Calculated properties

Crystal & Space group & Method & Result \\
\hline
MnSc3Se6 & R-3 & r2SCAN & in-plane (ab) hole effective mass 3.3 m_e; c-axis hole mass mh,c 2.9 m_e \\
rhombohedral CoLaH₆ & #166 & r2SCAN & NN Co–H separation 1.52 angstrom; NN La–H separation 2.51 angstrom \\
Rb3Sn2(SO4)2Cl3 & C2/m & r2SCAN & valence-band separation Ev1 − Ev2 0.79 eV \\
monoclinic Mo₃TlCs₂F₁₂ & #12 & r2SCAN+U & effective mass of holes in the b direction 2.2 m_e; effective hole mass parallel to a 4.2 m_e \\